DFT results

According to r2SCAN, aluminum-doped In₂O₃ (Ia-3) containing 4.8×10²⁰ cm⁻³ of substitutional Al_In (1.56% of that sublattice) (periodic array of neutral dopants, site beside 6 O, at the undoped r2SCAN lattice, a competing form, moved to the site beside 6 O, site symmetry 2) (remark: not checked against measurements) has an energy relative to the preferred form with site symmetry -3 of 0.21 eV, an average distance from Al to its nearest neighbors of 2.007 Å, a shortest distance from Al to an atom in its first coordination shell of 1.943 Å, a maximum nearest-neighbor (NN) distance d_max of Al of 2.071 Å and a displacement of the Al atom from its ideal lattice site of 0.01 Å.